Calculated properties

[PBEsol on HSE06 geometries] wurtzite GaN, Be–Fe defect pair (Be_{i}–Fe_{Ga}), charge +2, spin 5/2, about Cs symmetry, nucleus: Ga with 4 N at 1.93 to 1.95 Å, 3.21 Å from the atom with the most spin, mean of 2 alike (remark: the isotropic part lacks core polarization): isotropic ⁶⁹Ga hyperfine coupling a = 10.6 MHz, axial ⁶⁹Ga hyperfine coupling b (A∥ = a + 2b) = 1.42 MHz
[binary-encounter-Bethe (BEB) theory on G0W0 levels//ωB97X-D3(BJ)] gaseous GaMe(OMe)2, name: dimethoxo(methyl)gallium (remark: not checked against measurements): electron-impact ionization rate coefficient (Maxwellian electrons, kT = 2 eV) = 2.9e-16 m³/s, electron-impact ionization rate coefficient (Maxwellian electrons, kT = 3 eV) = 2.6e-15 m³/s, electron-impact ionization rate coefficient (Maxwellian electrons, kT = 5 eV) = 1.8e-14 m³/s, electron-impact ionization rate coefficient (Maxwellian electrons, kT = 10 eV) = 1e-13 m³/s
[rev-vdW-DF2] clean Ir(111) single-crystal surface, ordered monolayer of the thiol C11H24S (R-SH → RS* + ½ H2, R = undecyl), 5.24 molecules per nm², 1 per cell: number of gauche bonds in the tails = 0 per cell, mean number of bonds to the surface = 3 per molecule, mean bond length from the molecule's S to the surface's Ir = 2.54 Å
[binary-encounter-Bethe (BEB) theory on G0W0 levels//ωB97X-D3(BJ)] gaseous MnF4, name: manganese tetrafluoride (remark: not checked against measurements): peak total electron-impact ionization cross section = 7.93 Å², electron energy at the peak of the ionization cross section = 122 eV